Simulation summary

[r2SCAN+rVV10] La2Au2Sb (P4/mbm, No. 127): Sb quadrupolar coupling magnitude = 356 MHz, highest ν_NQR(Sb) = 107 MHz
[r2SCAN+U] CsCeZn2Br8 (R-3, No. 148): Zn quadrupolar coupling magnitude = 12.6 MHz, highest ν_NQR(Zn) = 3.79 MHz
[r²SCAN] TiTa2B4 (Immm, No. 71): Ta quadrupolar coupling magnitude = 545 MHz, highest ν_NQR(Ta) = 109 MHz
[r²SCAN] Mg2Ir3PdSi4 (P-4m2, No. 115): Pd quadrupolar coupling magnitude = 155 MHz, highest ν_NQR(Pd) = 46.4 MHz